## inverse spinel Zn₂SnO₄ (P4₁22, No. 91), Sr atom occupying a Sn lattice site
DD-RSH-CAM results
no-phonon line energy for hole trapping by the defect in charge state -1: 2.45 eV
reorganisation energy λ for hole capture by a centre of charge -1: 1.18 eV
average vibrational quantum for hole capture by a center of charge -1: 46 meV
lower limit of the Huang-Rhys parameter for hole capture at q = -1: 25.6
classical barrier for nonradiative hole capture in charge state -1: 0.35 eV
photoluminescence peak energy for radiative recombination of a valence-band hole with the defect in charge state -1: 1.28 eV

## alpha-quartz GeO₂, interstitial H atom complexed with a F atom occupying an O lattice site, charge +1, spin 1/2, about C1 symmetry, nucleus: O with 1 H at 0.99 Å and 2 Ge at 1.83 to 1.94 Å, 1.94 Å from the atom with the most spin
r2SCAN on HSE06 geometries results
remark: this charge is never the stable one
CQ(¹⁷O): 8.91 MHz
integrated spin magnetization in the atom's Voronoi volume: 0.085 electrons

## I-substituted SnO₂ (P42/mnm, O-site dopant fraction x = 2.08%, N_I = 1.1×10²¹ cm⁻³), neutral-dopant supercell, cell held at the pristine r2SCAN lattice, mirror-only site symmetry, spin-orbit coupling omitted
r2SCAN results
remark: not checked against measurements; another form is close in energy, and other methods may prefer it; the Fermi level is uncertain
EF − EC: 1.296 eV

## a-In-Zn-O (cation ratio In:Zn = 1:2), In atom (bonded to 5 O at 2.05 to 2.24 Å), quenched, defect-free, sample ID 4
LAK on r2SCAN geometries results
remark: such values missed their lab check, which had only other elements; a learned potential made the glass
¹¹⁵In quadrupole coupling C_Q (eQV_zz/h): -130 MHz

## a-In-Ga-O (cation ratio In:Ga = 1:2), O atom (bonded to 1 In and 3 Ga; 2.81 Å from the defect) at interstitial H (charge +1; as a hydroxyl; nearest metals Ga at 2.4 Å, In at 2.6 Å, In at 2.7 Å, In at 2.9 Å and Ga at 3.1 Å)
LAK on r2SCAN geometries results
remark: such values missed their lab check; a learned potential made the glass
¹⁷O quadrupole coupling constant (C_Q): -2.38 MHz

## Ga replacing Hf near the interface of an amorphous HfO₂ layer on amorphous In₃GaZn₂O₈, 1.2 Å deep in the a-HfO₂ layer measured from interface 2, bonded to 6 O
TASK results
remark: one site in one model; involves a charge at which the stack's own anions bond to each other; the same calculation in HSE06 missed its lab check
effective U for charge state 0: -0.20 eV

## third intermediate in the aqueous cleavage of the Si-N bond of Si(OH)2-NH in the ring Si(OH)2NH(SiH2NH) (a cluster model of silicon nitride) by water (helped by H3PO4), 3 further explicit waters, etchant at 1 mol/L, associative path; at this point: adduct
ωB97M-V/SMD//B3LYP-D4 results
Si(central)–N(leaving) Wiberg index: 0.32
IAO charge on the central Si atom: 1.85 e
IAO charge q(N) of the leaving atom: -0.97 e

## Ti₂AlN (P6₃/mmc, No. 194), vacancy-assisted Sb migration, substitutional on the Al site, paired with V_Al
r2SCAN results
remark: this method missed its lab check
diffusion activation energy at constant vacancy concentration: 0.38 eV

## diamond:Sn (Fd-3m host, 3.12% Sn occupancy of the C sites, 5.5×10²¹ dopants per cm³), periodically repeated neutral dopants, lattice constants fixed at the undoped r2SCAN values, no SOC
HSE06 on r2SCAN geometries results
remark: not checked against measurements
valence-band shift ΔEv relative to the undoped crystal, aligned at the host cores: 0.773 eV
valence-band-edge spectral weight after doping: 62 %
Sn-projected weight of the valence-band edge: 17 %
conduction-band shift ΔEc relative to the undoped crystal, aligned at the host cores: -0.012 eV
spectral weight PKm(k) of the conduction band edge state: 85 %
projection of the CBM state onto Sn: 8.8 %

## AlN in the flat-layer P6_3/mmc-type hexagonal structure (planarity imposed), with Li on 4.17% and P on 4.17% of cation sites, relaxed lattice parameters and positions (zero stress), one Al₄₄Li₂P₂N₄₈ SQS, no configurational averaging
r2SCAN+rVV10 results
remark: not checked against measurements
unit-cell edge length a: 3.282 angstrom
lattice parameter c: 4.130 angstrom

## reaction Rh(Me-amd)(CO)2(g) + 2 H2O(g) → Rh(s) + CH3NC(CH3)NCH2(g) + 2 CO2(g) + 5/2 H2(g), Me-amd: N,N'-dimethylacetamidinate
rev-vdW-DF2 results
remark: this method missed its lab check, putting depositions too far uphill
electronic reaction energy ΔEr: 0.95 eV
ΔG at 200 °C with each gas at 1 bar: -0.82 eV
ΔG at 300 °C with each gas at 1 bar: -1.08 eV
ΔG at 400 °C with each gas at 1 bar: -1.35 eV

## a shorted capacitor of polar (Pca21) Hf0.5Zr0.5O2 (001) between N-ended TiN(111) electrodes, 8 cation planes thick, ordered alloy, rock-salt TiN strained to fit the film, abrupt single-domain model, polarization counted from cubic fluorite, with 1/2 H added for each outermost cation at its top interface, polarized away from the top interface, at the interface that the polarization points away from
r2SCAN+rVV10 results
remark: not checked against measurements; an electrode reconstructed; the film reconstructed here
Δz_max of the film's O beyond its outermost cations: 1.33 angstrom

## amorphous In-Ga-Zn oxide (In:Ga:Zn = 3:1:1), O atom (bonded to 2 In and 2 Ga; to 1 In and 2 Ga without the defect; 2.76 Å from the defect) at an O vacancy with one H 2.8 Å away (charge -1; as H on metal; the missing O was bonded to 3 In; the metals nearest to the vacant site are In at 1.6 Å, In at 1.8 Å, In at 2.3 Å, In at 3.2 Å and Ga at 3.6 Å)
r2SCAN results
remark: not checked against measurements; a learned potential made the glass; it may ionize in a larger cell; metals trap two of the electrons, and in HSE06 such forms are almost never as stable as charge +1; without the cell's charged background, about 0.2 eV higher per unit of positive charge; with the core hole its sign may differ
initial-state chemical shift of the O 1s binding energy from its mean in the defect-free film: 0.01 eV
ΔEB(O 1s, initial state) with respect to the same site in the defect-free cell: 0.19 eV

## gaseous BH(OtBu), name: (tert-butoxo)hydridoboron
binary-encounter-Bethe (BEB) theory on G0W0 levels//ωB97X-D3(BJ) results
remark: not checked against measurements
electron impact energy at maximum σ_ion: 76 eV

## amorphous Ta₂O₅ sandwiched between TiN(001) electrodes with 5.2 additional O atoms/nm², Ti atom (bonded to 3 O at 1.82 to 2.17 Å and 2 N at 2.09 to 2.21 Å; bonded to the added O; 1.0 Å outside the electrode's outer plane) at interstitial O (1.8 Å into the amorphous Ta2O5 from the electrode's outer plane) in a stack
r2SCAN results
remark: one small model of the interface; includes a wider rearrangement of the stack
topological (Bader) charge of Ti in the ground state: 2.17 e

## amorphous Ga-Zn oxide (Ga:Zn = 1:2), Ga atom (bonded to 4 O at 1.85 to 1.89 Å), defect-free, quenched sample 7
r2SCAN with semicore states results
remark: such values missed their lab check; a learned potential made the glass; the sign means little, as η is near 1
⁷¹Ga quadrupole coupling constant (C_Q): -11.8 MHz

## the reaction CH3CH(CH3)OH* → CH3C(CH3)OH* + H* on Ru(0001) precovered with 1.3 hfac per nm², 1.59 nm² cell, hfac: hexafluoroacetylacetonate
harmonic transition-state theory on r2SCAN+rVV10//rev-vdW-DF2 results
remark: the same calculation in rev-vdW-DF2 missed its lab check on clean surfaces' barriers; any barrier to entering the layer is left out; may be too fast, as any rise to the separated fragments isn't counted
log10 γ (reaction probability per gas-phase collision with the surface, no blocking by the layer, 300 °C): 0.0

## GaAs, Na atom occupying a Ga lattice site, charge -1, spin 1/2, about C3v symmetry, nucleus: As with 3 Ga at 2.44 Å and 1 Na at 2.68 Å, with the most spin
PBEsol on HSE06 geometries results
remark: rough, as it's sensitive to the k-mesh
⁷⁵As nuclear quadrupole coupling constant: -1.23 MHz

## unsaturated bond on Ge coordinated by three O atoms close to where nitrided GeO₂ meets the Ge(001) surface, 5.1 Å into the amorphous GeO2 from interface 1, total charge 0, reaction: Ge• + HF → Ge-F + H
HISS results
remark: one path at one site in one model; the released atom ends up bonded, not free; an end point may not be fully relaxed; more than one step, with one saddle converged; not checked against measurements
ΔE‡ (forward): 1.81 eV

## amorphous In-Ga-Zn oxide (In:Ga:Zn = 2:1:2), O atom (bonded to 2 In, 1 Ga and 1 Zn at 1.82 to 2.40 Å), defect-free, quenched sample 7
LAK on r2SCAN geometries results
remark: such values missed their lab check; a learned potential made the glass
¹⁷O quadrupole coupling constant (C_Q): -2.94 MHz

## reactant complex (RC) of the oxidative addition CoCl₂(g) + CH₃OH(g) → CoH(CH₃O)Cl₂(g), multiplicity = 4
ωB97X-D3(BJ) results
entropy relative to the separated reactants at 298 K and 1 bar: -120.3 J/(mol K)
Hirshfeld charge of the first reactant fragment: -0.23 e
integrated spin density on the atoms of reactant 1: 2.94

## bare (100)-oriented copper surface, C atom (in C5MoO5; bonded to O and Mo, and to Cu of the surface; one of 4 alike) of reacted Mo(CO)6 (split into C5MoO5 (on Cu) and CO (on Cu)), surface coverage 0.99 nm⁻²
RPBE ΔSCF on r2SCAN+rVV10 geometries results
remark: its lab check passed, but had no case like this; other products may be lower
C 1s binding energy (referenced to the Fermi level, calibrated to one measured line): 285.83 eV

## diamond-cubic Ge (Fd-3m), interstitial Ti, at the measured lattice, charge +2, spin 1, about C3v symmetry, nucleus: Ge with 4 Ge at 2.44 to 2.57 Å and 1 Ti at 2.58 Å, 2.58 Å from the atom with the most spin, mean of 3 alike
DD-PBE0 on HSE06 geometries results
remark: the isotropic part lacks core polarization
⁷³Ge Fermi contact hyperfine interaction: 3.55 MHz
anisotropic ⁷³Ge hyperfine coupling constant b (A∥ = a + 2b): 0.22 MHz

## aqueous Si-O bond cleavage by HF in the silylated oxide or low-k film cluster model Si(C₂H₅)(CH₃)₂-OSiH₃, explicit solvation by 3 further H2O, 1 mol dm⁻³ etchant, associative mechanism as an alternative to the lowest route found
ωB97M-V/C-PCM//B3LYP-D4 results
remark: this method missed its lab check
Gibbs free energy of activation ΔG‡ at 25 °C for the greatest climb from the reactants or any previously reached minimum: 125.7 kJ mol⁻¹